Simulation summary

| Compound | Symmetry | Case | Method | Remark | Result |
|---|---|---|---|---|---|
| Cr3Co | Pm-3n | - | PET-OMat-S (machine-learned potential) | - | polycrystalline longitudinal elastic wave velocity v_l 6.759 km/s; polycrystalline shear wave velocity 3.634 km/s; Debye temperature derived from elastic moduli 539.2 K |
| Pt3Pd2Cu | P-3m1 | at 9 GPa | PBEsol | - | computed band gap 0.00 eV |
| Hf4Ni3Au | Pm | - | LDA | - | computed band gap 0.00 eV |
| Sr2InBi5 | Cmmm | +2.25% shear strain between [100] and [010] | PBEsol | - | average DOS within approximately ±0.2 eV of the Fermi level 0.647 states/eV per atom; E_strained − E_unstrained 1.342 meV per atom; τ 0.620 GPa |
| Pu3Ge | P4mm | - | PET-OMat-S (machine-learned potential) | doubtful | formation energy per atom -0.40 eV per atom |
| Mg2GaO4 | I4/mmm | - | RPA@r²SCAN | - | formation energy per atom -1.95 eV per atom |
| CsAsS3 | Immm | - | HSE06 | - | computed minimum direct band gap 2.700 eV |
| K4Na2SbBi | P-6m2 | -3.6% strain along [1-100], no Poisson relaxation | evGW0@r²SCAN | - | computed band gap 0.90 eV |
| LaNiSn2 | Cmcm | under biaxial strain of +0.8% in the (001) plane | r2SCAN | - | maximum distance from Ni to its first-shell neighbors 2.603 Å; strain perpendicular to the (001) plane -0.600 % |
| CoAu3C6N6 | P-31m | - | revTPSS | - | directionally averaged hole effective mass (harmonic mean) 0.936 mₑ |
| Ag2CdGeTe3Se | Cm | - | HLE17 | doubtful: the gap is so narrow that the bands may be inverted | directionally averaged hole effective mass (harmonic mean) 0.358 mₑ |
| Ge2Si | I4/mcm | - | SG4 | - | formation energy per atom 0.24 eV per atom |
| PbTiAs2O8 | C2/m | under biaxial strain of +1.5% in the (010) plane | vdW-DF2 | - | computed band gap 2.38 eV |
| HfCo6Sn | P4/mmm | - | PET-OMat-S (machine-learned potential) | - | single-crystal elastic constant C44 95.72 GPa; Hill-averaged Poisson ratio 0.338 |
| Co4Ga | I4/m | under biaxial strain of -1.2% in the (001) plane | PBEsol+DMFT | - | largest screened d-shell local moment in the paramagnetic phase 0.559 μ_B; maximum short-time (τ = 0) d-shell moment 1.525 μ_B; quasi-particle mass in units of the bare band mass 1.936 |
| Mo3ReS6Te2 | Cm | at 2 GPa | r²SCAN+D3(BJ) | - | a 25.86 Å; cell parameter along the b axis 3.208 Å; c-axis lattice parameter 5.598 Å; ρ_calc 6.703 g/cm3; mean NN distance 2.438 Å; shortest Re–X distance (X in the first shell) 2.357 Å |
| BaCa4Te3Se2 | Cm | +2.4% biaxial strain in the (010) plane | r²SCAN+D4 | - | atomic volume 32.7 Å³ per atom |
| CoNiCl6 | P-31m | ε_[0001] = +2%, uniaxial | r²SCAN+rVV10 | - | total magnetic moment per atom 0.12 μB/atom |
| Zr3InN | Pm-3m | - | PBEsol | - | atomic volume 17.9 Å³ per atom |
| Fe4PtPdNi2 | Cmmm | at 10 GPa | HSE06 | - | total magnetic moment per atom 1.80 μB/atom |
| BaYFe4P4 | P4/mmm | at 3 GPa | HSE06 | - | B_0 138 GPa |
| PbNb6O16 | Amm2 | - | r2SCAN | - | formation energy per atom -2.76 eV per atom |
| Nb8AlCr3Mo4 | Pm-3m | - | MACE-MPA-0 (machine-learned potential) | without LO-TO splitting | highest optical phonon frequency at Γ 295 cm⁻¹ |
| ZrMo3S5Te3 | P3m1 | - | HSE06+D3(BJ) | doubtful: it includes the strain energy of another functional's geometry | formation energy per atom -0.81 eV per atom |